Crystal  Space group  Case  Method  Remark  Result
β-Ga2O3  -  point defect Sb_{Ga}, Ga_oct site, q = 0  HSE06 (partly with r2SCAN force constants) + T-matrix  not checked against measurements  phonon-scattering resonance frequency f_res 1.8 THz
the gas-phase dissociative electron attachment e⁻ + FeCp(SiH3)(CO)2 → Fe(SiH3)(CO)2 + Cp⁻  -  -  ωB97M-V//ωB97X-D3(BJ)  not checked against measurements; the double hybrid and the other functionals disagree; a ground state's spin is unsure  thermochemical threshold at 0 K 2.40 eV
a 3-atom Mo cluster on Si(111), with one CH3 on each top Si atom  -  lowest form found, unreacted with the surface  PBEsol  the same calculation in r2SCAN+rVV10 missed its lab check; an atom lies within the surface; includes the cost of raising sunken adatoms to the surface; rests on an intact structure that is metastable against reacting with the surface  average adatom–adatom binding energy per atom of the cluster, isolated-adatom reference (positive = attractive) -0.61 eV; binding energy of one atom to the rest of the adsorbed cluster, relative to an isolated adatom (positive if bound) 0.22 eV
monoclinic HfO2  -  point defect P_{Hf}, charge state -1, C1 symmetry  HSE06 at r2SCAN's lattice  -  interatomic distance d_P–O from the defect P, averaged over 3 adjacent O atoms 1.660 Å
a proton bound to N at the 180° domain wall on (11-20) in wurtzite AlN  -  the armchair inversion boundary, charge +1, one defect per 107 Å² of wall, wall moving held flat  PBEsol on r2SCAN+rVV10 geometries  not checked against measurements; the defect partly reverses its neighbours; uncorrected for its images' field, which can attract the wall  E_a for the wall step through the defect, easier direction 2.178 eV; energy barrier for the domain wall to step through the defect in the harder direction 2.178 eV; overall migration barrier of the domain wall past the defect in the easier direction 2.368 eV; ΔE_barrier for the DW to pass the defect, overall, harder direction 2.369 eV
the reaction N2H4* + F* → NH2NH* + HF* on Mo(110)  -  -  harmonic transition-state theory on optB88-vdW//rev-vdW-DF2  the same calculation in rev-vdW-DF2 missed its lab check on barriers; a lower minimum lies just before the saddle  log10 of the forward rate coefficient in s⁻¹ per surface site at 200 °C, for unit coverages of the reactants 4.8; log10 of the forward rate coefficient in s⁻¹ per surface site at 300 °C, for unit coverages of the reactants 6.1; log10 of the forward rate coefficient in s⁻¹ per surface site at 400 °C, for unit coverages of the reactants 7.0
gaseous ZrCp2Et2  -  -  PBE0-D3(BJ)  -  smallest Zr-C interatomic distance, central atom to ligand 2.276 Å; longest Zr–C coordination distance at the Zr center 2.550 Å; IAO atomic charge at the Zr center 1.28 e; Q_Bader of the central Zr 2.08 e
Si2CN4  #41  point defect Ti_{Si}  DD-RSH-CAM  this charge state isn't settled  nearest-neighbor Ti-N distance (charge state -2) 2.08 Å; Δr(Ti) from the lattice site, q = -2 0.39 Å